According to r²SCAN+rVV10 on rev-vdW-DF2 geometries, an ordered monolayer of the carboxylic acid C13H26O2 (R-COOH → RCOO* + H*, R = dodecyl, H* on a surface anion) on adsorbate-free anatase TiO2(101) (surface density 2.58 molecules per nm², 1 in each cell) (remark: this kind of calculation missed its lab check; such changes were mostly too negative) has a change in work function after coating, taken as the vacuum-level step with band bending neglected of -1.13 eV.

According to r²SCAN+rVV10 on rev-vdW-DF2 geometries, an ordered monolayer of the carboxylic acid C12H24O2 (R-COOH → RCOO* + ½ H2, R = undecyl) on bare Cu(111) (3.64 molecules per nm², 1 per cell) (remark: this kind of calculation missed its lab check; such changes were mostly too negative) has a Φ_coated − Φ_uncoated of -0.92 eV.

According to rev-vdW-DF2, an ordered monolayer of the phosphonic acid C10H6F17O3P (R-PO(OH)2 → RPO3* + H2, R = 1H,1H,2H,2H-perfluorodecyl) on bare W(110) (3.54 molecules per nm², 1 per cell) (remark: this kind of calculation missed its lab check; such changes were mostly too negative) has a Φ_coated − Φ_uncoated of 0.26 eV.

According to BEEF-vdW on rev-vdW-DF2 geometries, an ordered monolayer of the amine C4H11N (R-NH2 → RNH2*, R = butyl) on clean monoclinic HfO2(001) (surface density 2.53 molecules per nm², 2 in each cell) (remark: this kind of calculation missed its lab check; such changes were mostly too negative; includes a rearrangement of the surface) has a change in work function after coating, taken as the vacuum-level step with band bending neglected of -1.85 eV.

According to rev-vdW-DF2, an ordered monolayer of the carboxylic acid C5H10O2 (R-COOH → RCOO* + ½ H2, R = butyl) on bare Co(0001) (5.44 molecules per nm², 2 per cell) (remark: this kind of calculation missed its lab check; such changes were mostly too negative) has a Φ_coated − Φ_uncoated of -1.60 eV.

At the rev-vdW-DF2 level, an ordered monolayer of the silanetriol C12H28O3Si (O-H* + R-Si(OH)3 → O-Si(OH)2R* + H2O, R = dodecyl) on hydroxyl-terminated α-Al2O3(0001) (bridging OH, 15.3 nm⁻²) (surface density 3.41 molecules per nm², 2 in each cell) (remark: this kind of calculation missed its lab check; such changes were mostly too negative; the silanes aren't cross-linked) shows a change in work function after coating, taken as the vacuum-level step with band bending neglected of 1.31 eV.

At the r²SCAN+rVV10 on rev-vdW-DF2 geometries level, an ordered monolayer of the thiol C10H5F17S (R-SH → RS* + H*, R = 1H,1H,2H,2H-perfluorodecyl, H* on a surface anion) on bare monoclinic ZrO2(-111) (3.38 molecules per nm², 3 per cell) (remark: this kind of calculation missed its lab check; such changes were mostly too negative; protons moved, so the layer isn't quite the equation's product) shows a change in work function after coating, taken as the vacuum-level step with band bending neglected of 0.45 eV.

At the optB88-vdW on rev-vdW-DF2 geometries level, an ordered monolayer of the thiol C6H6S (R-SH → RS* + ½ H2, R = phenyl) on (110) face of bare molybdenum (surface density 3.58 molecules per nm², 1 in each cell) (remark: this kind of calculation missed its lab check; such changes were mostly too negative; noisy by about 0.05 eV) shows a Φ_coated − Φ_uncoated of -1.11 eV.

According to rev-vdW-DF2, an ordered monolayer of the sulfonic acid C10H5F17O3S (R-SO3H → RSO3* + H*, R = 1H,1H,2H,2H-perfluorodecyl, H* on a surface anion) on clean Cu2O(111) (surface density 2.15 molecules per nm², 2 in each cell) (remark: this kind of calculation missed its lab check; such changes were mostly too negative; a non-stoichiometric surface may be more stable; includes a rearrangement of the surface) has a change in work function after coating, taken as the vacuum-level step with band bending neglected of -0.02 eV.

According to r²SCAN+rVV10 on rev-vdW-DF2 geometries, an ordered monolayer of the thiol C4H10S (R-SH → RS* + ½ H2, R = butyl) on (111) face of bare iridium (surface density 5.24 molecules per nm², 1 in each cell) (remark: this kind of calculation missed its lab check; such changes were mostly too negative) has a Φ_coated − Φ_uncoated of -2.31 eV.

At the optB88-vdW on rev-vdW-DF2 geometries level, an ordered monolayer of the alkyne C8H6 (Si-H* + R-C≡CH → Si-CH=CHR*, R = phenyl) on (111) face of Si with one Si–H bond per top-layer atom (surface density 5.21 molecules per nm², 2 in each cell) (remark: this kind of calculation missed its lab check; such changes were mostly too negative) shows a change in work function after coating, taken as the vacuum-level step with band bending neglected of -1.15 eV.

According to rev-vdW-DF2, an ordered monolayer of the carboxylic acid C9H18O2 (R-COOH → RCOO* + ½ H2, R = octyl) on (111) face of bare silver (surface density 4.63 molecules per nm², 1 in each cell) (remark: this kind of calculation missed its lab check; such changes were mostly too negative) has a Φ_coated − Φ_uncoated of -0.49 eV.

At the optB88-vdW on rev-vdW-DF2 geometries level, an ordered monolayer of the phosphonic acid C8H19O3P (R-PO(OH)2 → RPO3H* + ½ H2, R = octyl) on (0001) face of bare ruthenium (surface density 3.17 molecules per nm², 1 in each cell) (remark: this kind of calculation missed its lab check; such changes were mostly too negative; noisy by about 0.05 eV) shows a Φ_coated − Φ_uncoated of -2.07 eV.

At the BEEF-vdW on rev-vdW-DF2 geometries level, an ordered monolayer of the phosphonic acid C6H7O3P (R-PO(OH)2 → RPO3H* + ½ H2, R = phenyl) on (111) face of bare gold (surface density 4.58 molecules per nm², 2 in each cell) (remark: this kind of calculation missed its lab check; such changes were mostly too negative; without the herringbone reconstruction) shows a Φ_coated − Φ_uncoated of -1.03 eV.

At the optB88-vdW on rev-vdW-DF2 geometries level, an ordered monolayer of the silanetriol C18H40O3Si (O-H* + R-Si(OH)3 → O-Si(OH)2R* + H2O, R = octadecyl) on β-Si3N4(0001) with OH at 6.0 × 10¹⁴ cm⁻² and NH at 6.0 × 10¹⁴ cm⁻² (surface density 4 molecules per nm², 2 in each cell) (remark: this kind of calculation missed its lab check; such changes were mostly too negative; the silanes aren't cross-linked) shows a change in work function after coating, taken as the vacuum-level step with band bending neglected of -1.42 eV.